Formula	System	Functional	Remark	Result
amorphous SiO2 with 4.1 OH per nm²	band of the bend of CH bonded to two C and Hf (mixed with the C-C stretch of CH bonded to two C and Hf; the 3rd highest in wavenumber of 6 such; 2 modes per cell) at the reacting site after the step O-H* + O-Hf(C5H5)(NMe2)2* → (O)2Hf(C5H5)(NMe2)* + HNMe2 (earlier: HfCp(NMe2)3 binds at O-H and loses NMe2 as HNMe2), 1.5 nm² cell	r2SCAN+rVV10	not checked against measurements; one small patch, and a learned potential made the glass; the product may have lower forms	IR band intensity per simulation cell (electric field along the surface normal) 3.0 km/mol
Langmuir–Hinshelwood step CH* + O* → C* + OH* on Mo(321)	-	harmonic transition-state theory on optB88-vdW//rev-vdW-DF2	the same calculation in rev-vdW-DF2 missed its lab check on barriers	log10 of the forward rate constant in s⁻¹ at 200 °C, per site at unit coverages 0.1; log10 of the forward rate constant in s⁻¹ at 300 °C, per site at unit coverages 2.4; log10 of the forward rate constant in s⁻¹ at 400 °C, per site at unit coverages 4.0; lg(k_rev/s⁻¹) at 300 °C, site-normalised, unit coverages 7.7
intermediate in the aqueous cleavage of the Si-N bond of Si(OH)3-NHSiH3 (a cluster model of silicon nitride) by H2PO4⁻	3 further explicit waters, etchant at 1 mol/L, associative path; at this point: adduct	B3LYP-D4/C-PCM	-	Si–N_LG distance (LG: leaving group) 2.017 Å
Zn on B's site in free-standing monolayer h-BN	-	dielectric-dependent range-separated hybrid r2SCAN	such values missed their lab check	(0/+1) level relative to the valence band maximum 0.94 eV; ε(+1/0) − E_vac -6.91 eV; (−1/0) level relative to the valence band maximum 3.02 eV; ε(0/-1) − E_vac -4.83 eV
non-crystalline In–Ga–Zn oxide with [In]:[Ga]:[Zn] = 1:3:6	O atom (bonded to 4 Zn; 3.22 Å from the defect) at an O vacancy (charge +2; the missing O was bonded to 2 Ga and 1 Zn; nearest metals Ga at 1.8 Å, Zn at 2.0 Å, Ga at 2.7 Å, Zn at 3.0 Å and Zn at 3.5 Å)	DFT-r2SCAN	not checked against measurements; a learned potential made the glass; includes a lasting rearrangement of the glass; without the cell's charged background, about 0.2 eV higher per unit of positive charge; with the core hole its sign may differ	initial-state O 1s core-level binding energy shift relative to the O average in the defect-free film 0.08 eV; defect-induced initial-state shift in the O 1s binding energy of the same atom 0.34 eV
borosilicate glass with four B to 15 Si (modelled as Si30B8O72)	reaction B-O + HF → B-F + H-O of one molecule with one B-O bond, at one 1.36 Å bond picked as typical, with the attacked B bonded to 3 O, and the leaving O to 1 B and 1 Si at an angle of 143° to the bond, at the transition state	r2SCAN+rVV10	the glass is a bond-switching model	imag. freq. (rest of host fixed) 917 cm-1; B(attacked)–O(leaving) distance 1.52 Å; B–F_mol distance at the attacked B 1.68 Å; internuclear distance r from the transferred H to the F of the attacking molecule 1.16 Å; r(leaving O···transferred H) 1.23 Å
the aqueous cleavage of the B-N bond of B(OH)2-NHB(NH2)2 (a cluster model of boron nitride) by HF2⁻	3 further explicit waters, etchant at 1 mol/L, associative path	r2SCAN-D4/SMD//B3LYP-D4	this method missed its lab check	ΔG of the product complex vs. separated reactants (25 °C) -17.4 kJ/mol
gas-phase reaction ZnH(NH2) → Zn + NH3	-	PBE0-D3(BJ)	not checked against measurements	enthalpy of reaction at 298 K 0.8 kJ/mol; reaction entropy at a temperature of 298 K and a pressure of 1 bar 93 J/(mol K)
bare Cu(111) substrate	ordered monolayer of the thiol C12H26S (R-SH → RS* + ½ H2, R = dodecyl), coverage 3.64 molecules nm⁻², 1 per surface cell	rev-vdW-DF2	this kind of calculation missed its lab check; without the metal adatoms that real thiolates bind	film thickness from the topmost atom of the uncoated substrate to the topmost atom of the monolayer, ignoring hydrogen 11.2 Å
a-GaZnO (Ga:Zn = 1:2)	O atom (bonded to 1 Ga and 2 Zn; 3.17 Å from the defect) at an O vacancy holding one H (charge -1; as H on metal; the missing O was bonded to 4 Zn; nearest metals Zn at 1.6 Å, Zn at 1.8 Å, Zn at 1.9 Å, Zn at 2.1 Å and Zn at 2.9 Å)	HSE06 on r2SCAN geometries	such values missed their lab check; a learned potential made the glass; it may ionize in a larger cell; metals trap two of the electrons, and in HSE06 such forms are almost never as stable as charge +1	C_Q (e²qQ/h) of ¹⁷O 3.30 MHz
rock salt SnSb	cell and coordinates from the r²SCAN meta-GGA	r2SCAN + SOC + Boltzmann transport with a constant mean free path	the same calculation in r2SCAN missed its lab check; without dispersion, so weakly bound layers or chains may lie too far apart	n_H(295 K) from the magnitude of the mean Hall coefficient 4.40 ×10²² cm⁻³; Hall mobility per nm of mean free path at 295 K 1.40 cm²/Vs
non-crystalline In–Ga–Zn oxide with [In]:[Ga]:[Zn] = 1:3:2	O atom (bonded to 2 Ga and 1 Zn; 3.22 Å from the defect) at an O vacancy (charge +2; the missing O was bonded to 1 In and 2 Ga; nearest metals Ga at 2.3 Å, In at 2.3 Å, Ga at 2.8 Å, Ga at 3.2 Å and Ga at 3.2 Å)	LAK on r2SCAN geometries	such values missed their lab check; a learned potential made the glass; the sign means little, as η is near 1	C_Q (e²qQ/h) of ¹⁷O 3.64 MHz